formula	space group	case	functional	largest spin moment on one atom [μB]
NiGeF4	#15	at 3 GPa	LDA	1.652